compound  method  remark  defect formation energy (DFE) [eV]
fourfold-coordinated N adjacent to Sn and Nb in HfO₂ at Δμ(O) = −3 eV  VASP (PBEsol, Makov-Payne)  Fermi level 2 eV below the conduction edge  -0.234
La–V_O pair (threefold O site) in ZrO₂ at Δμ(O) = −4 eV  VASP (PBEsol, Makov-Payne)  Fermi level 2 eV below the conduction edge  1.16